First-principles data

Calculations on Ag₈As (space group I4/mmm, tetragonal) with MACE-MPA-0 (machine-learned potential) yield an elastic stiffness coefficient c44 of 35.04 GPa, a ν_H of 0.375, a longitudinal acoustic velocity (polycrystalline average) of 3.417 km s⁻¹, an isotropic aggregate V_S of 1.529 km s⁻¹ and a θ_D from elastic constants of 195.6 K. With EAM (force field), we obtain for TiTa₄Mo₅ (space group P4/mmm, tetragonal) an elastic stiffness coefficient c44 of 99.30 GPa, a ν_H of 0.319, a longitudinal acoustic velocity (polycrystalline average) of 5.100 km s⁻¹, an isotropic aggregate V_S of 2.630 km s⁻¹ and a θ_D from elastic constants of 343.4 K. With EAM (force field), we obtain for MgPd₈ (space group I4/mmm, tetragonal) an elastic stiffness coefficient c44 of 59.12 GPa, a ν_H of 0.393, a longitudinal acoustic velocity (polycrystalline average) of 4.483 km s⁻¹, an isotropic aggregate V_S of 1.886 km s⁻¹ and a θ_D from elastic constants of 255.8 K. Calculations on BeCN₂ (space group I4̄m2, tetragonal) with PET-MAD-S 1.6 (machine-learned potential) yield an elastic stiffness coefficient c44 of 1.27 GPa and a ν_H of 0.408.